{"compound": "C₂₆H₂₄Br₂CuN₄O₈", "space_group": "P1̄", "method": "r2SCAN+rVV10", "average atomic basin volume of nitrogen from Bader analysis [Å³]": 14.9, "average atomic basin volume of hydrogen from Bader analysis [Å³]": 4.7, "average atomic basin volume of copper from Bader analysis [Å³]": 9.4, "average atomic basin volume of carbon from Bader analysis [Å³]": 9.8, "average atomic basin volume of oxygen from Bader analysis [Å³]": 16.8, "average atomic basin volume of bromine from Bader analysis [Å³]": 38.9}
{"compound": "MoSe₄Ta", "space_group": "P6̄m2", "method": "r2SCAN+rVV10", "principal component of the electric field gradient at the tantalum site [×10²¹ V/m²]": -17.2, "tantalum electric field gradient (EFG) asymmetry parameter": 0.00, "Ta NQCC (absolute value) [MHz]": 1321, "highest zero-field quadrupole resonance frequency of the Ta nuclei [MHz]": 283, "principal component of the electric field gradient at the molybdenum site [×10²¹ V/m²]": -8.08, "molybdenum electric field gradient (EFG) asymmetry parameter": 0.00}
{"compound": "CmSi3N5", "space_group": "P212121", "method": "DFT (r2SCAN)", "nitrogen 2p occupation number per atom": 4.5, "occupied N 2p band center relative to the valence band maximum [eV]": -3.23}
{"compound": "Ag₂Mg₂Sn₂Sr", "space_group": "R3̄m", "method": "DFT (r2SCAN)", "Mg NQCC (absolute value) [MHz]": 1.71, "highest zero-field quadrupole resonance frequency of the Mg nuclei [MHz]": 0.513, "principal component of the electric field gradient at the silver site [×10²¹ V/m²]": 7.47, "silver electric field gradient (EFG) asymmetry parameter": 0.00, "principal component of the electric field gradient at the tin site [×10²¹ V/m²]": -1.34, "tin electric field gradient (EFG) asymmetry parameter": 0.00}
{"compound": "B₃VZr", "space_group": "Cmcm", "method": "DFT (r2SCAN)", "V NQCC (absolute value) [MHz]": 6.15, "highest zero-field quadrupole resonance frequency of the V nuclei [MHz]": 1.27}
{"compound": "ordered Zr₀.₂₅Ti₀.₇₅Fe", "space_group": "P4/mmm", "method": "DFT (r2SCAN)", "mean ε2 over 800–2500 nm (interband only, no Drude term)": 25}
{"compound": "MgNi₂Si₂", "space_group": "I4/mmm", "method": "DFT (r2SCAN)", "DOS at EF [per eV per atom]": 0.47}
{"compound": "MgMnZr₂", "space_group": "P4/mmm", "method": "DFT (r2SCAN)", "principal component of the electric field gradient at the magnesium site [×10²¹ V/m²]": -1.60, "magnesium electric field gradient (EFG) asymmetry parameter": 0.00, "Mg NQCC (absolute value) [MHz]": 7.71, "highest zero-field quadrupole resonance frequency of the Mg nuclei [MHz]": 2.31, "principal component of the electric field gradient at the zirconium site [×10²¹ V/m²]": -2.51, "zirconium electric field gradient (EFG) asymmetry parameter": 0.00}
{"compound": "O₁₂P₃SbV₂", "space_group": "C2/c", "method": "r2SCAN+U", "electron effective mass [m0]": 8.50}
{"compound": "YSeS", "space_group": "Immm", "method": "hybrid DFT (HSE06)", "calculated band gap [eV]": 1.25}
{"compound": "La3BiO4Se3", "space_group": "Amm2", "method": "hybrid DFT (HSE06)", "calculated band gap [eV]": 2.27}
{"compound": "AlCdCe₃S₇", "space_group": "P6₃", "method": "DFT (r2SCAN)", "conduction-band effective mass along c [m0]": 16}
{"compound": "AgPdY₂", "space_group": "P2₁/m", "method": "DFT (r2SCAN)", "ρλ along the worst axis [×10⁻¹⁶ Ω m²]": 27.3}
{"compound": "Mo₇V₃", "space_group": "C2/m", "method": "DFT (r2SCAN)", "hyperbolic bandwidth [eV]": 0.00, "mean ε2 over 800–2500 nm (interband only, no Drude term)": 39}
{"compound": "C₂NNb₈", "space_group": "C2/m", "method": "DFT (r2SCAN)", "mean atomic volume [Å³ per atom]": 14.9}
{"compound": "Rb3TaO4", "space_group": "Pnma", "method": "DFT (r2SCAN)", "mean atomic volume [Å³ per atom]": 21.8}
{"compound": "K2ZrH6", "space_group": "Ama2", "method": "DFT (r2SCAN)", "electron effective mass me* along the a direction [m0]": 1.6, "effective mass of electrons along the crystallographic b axis [m0]": 1.7, "conduction-band effective mass along c [m0]": 2.4}
{"compound": "Sc2FeZn3", "space_group": "R-3m", "method": "DFT (r2SCAN)", "principal component of the electric field gradient at the scandium site [×10²¹ V/m²]": 1.91, "scandium electric field gradient (EFG) asymmetry parameter": 0.00, "Sc NQCC (absolute value) [MHz]": 10.2, "highest zero-field quadrupole resonance frequency of the Sc nuclei [MHz]": 2.18, "principal component of the electric field gradient at the iron site [×10²¹ V/m²]": -2.66, "iron electric field gradient (EFG) asymmetry parameter": 0.00}
{"compound": "RuV₃Zr₂", "space_group": "R3̄m", "method": "DFT (r2SCAN)", "E_form [eV atom⁻¹]": -0.28}
{"compound": "Hf₃PdRh₂", "space_group": "Cmmm", "method": "DFT (r2SCAN)", "⟨q_Bader⟩(Hf) [e]": 1.60, "⟨q_Bader⟩(Rh) [e]": -1.67, "⟨q_Bader⟩(Pd) [e]": -1.48}
{"compound": "Y3NS3", "space_group": "Pnma", "method": "DFT (r2SCAN)", "splitting of the top two valence bands [eV]": 0.00}
{"compound": "Br₁₄Fe₃Tl₆", "space_group": "P1", "method": "r2SCAN+U+rVV10", "⟨q_Bader⟩(Tl) [e]": 0.70, "⟨q_Bader⟩(Fe) [e]": 1.36, "⟨q_Bader⟩(Br) [e]": -0.59}
{"compound": "CuFeF5", "space_group": "P-1", "method": "hybrid DFT (HSE06)", "largest absolute integrated magnetization in any Fe atomic sphere [μB]": 4.11, "largest absolute integrated magnetization in any Cu atomic sphere [μB]": 0.80}
{"compound": "bromobenzeneboronic acid", "space_group": "P1̄", "method": "r2SCAN+rVV10 shifted to the HSE06 gap", "lowest photon energy with direct absorption coefficient α_dir ≥ 1 μm⁻¹ [eV]": 4.62, "calculated onset energy in excess of the band gap Eg [eV]": 0.04, "lowest photon energy with direct absorption coefficient α_dir ≥ 10 μm⁻¹ [eV]": 4.71, "α_dir(589 nm) [per μm]": 0.00, "theoretical maximum power conversion efficiency of a 0.5 μm thick solar cell from direct absorption [%]": 0.0}
{"compound": "Mo₄TaV₅", "space_group": "P4/mmm", "method": "DFT (r2SCAN)", "remark": "metallic, and in good metals electrons carry most of the heat", "B/G ratio": 4.80, "vl [km s⁻¹]": 5.56, "transverse sound velocity [km s⁻¹]": 2.25, "mean acoustic wave velocity [km s⁻¹]": 2.54, "ΘD [K]": 310, "minimum lattice thermal conductivity [W m⁻¹ K⁻¹]": 0.94}
{"compound": "CSb₂Sc₂Ti₂", "space_group": "I4/mmm", "method": "DFT (r2SCAN)", "E_form [eV atom⁻¹]": -0.93}
{"compound": "C₂₄H₃₀N₄NiO₂", "space_group": "P1̄", "method": "r2SCAN+rVV10", "O NQCC (absolute value) [MHz]": 6.68, "highest zero-field quadrupole resonance frequency of the O nuclei [MHz]": 1.83}
{"compound": "PbTcBr6", "space_group": "C2/m", "method": "r2SCAN+rVV10", "shortest Tc–Br distance [Å]": 2.51, "shortest Pb–Br distance [Å]": 3.04}
{"compound": "Au₂Si₂Th", "space_group": "I4/mmm", "method": "DFT (r2SCAN)", "ε2 at 3 eV excluding the intraband (Drude) term": 17, "ε2 at 5 eV excluding the intraband (Drude) term": 9.3}
{"compound": "NpO₆PbPt", "space_group": "P3̄1c", "method": "hybrid DFT (HSE06)", "calculated band gap [eV]": 2.70}
{"compound": "Fe₂IrO₆", "space_group": "P4₂/mnm", "method": "r2SCAN+U", "shortest Ir–O distance [Å]": 1.88, "shortest Fe–O distance [Å]": 1.95}
{"compound": "CuPdScY", "space_group": "Amm2", "method": "DFT (r2SCAN)", "elastic modulus c44 [GPa]": 19.7, "elastic modulus c55 [GPa]": 31.5, "elastic modulus c66 [GPa]": 36.7}